Calculated properties

| Compound | Symmetry | Functional | Enthalpy of formation [eV per atom] |
|---|---|---|---|
| In3GaP2Sb2 | C2/m | HSE06 | 0.0 |